Computed values

La6Sb5Se in C2/m, monoclinic | r2SCAN+rVV10 | states at the Fermi level per eV per atom of its element (La 5d): 0.35 | states at the Fermi level per eV per atom of its element (La 4f): 0.045 | states at the Fermi level per eV per atom of its element (Sb 5s): 0.001 | states at the Fermi level per eV per atom of its element (Sb 5p): 0.063 | states at the Fermi level per eV per atom of its element (Se 4p): 0.031
KCu2CrCl8 in P-1, triclinic | r2SCAN+U+rVV10 | volume: 24.0 Å³ per atom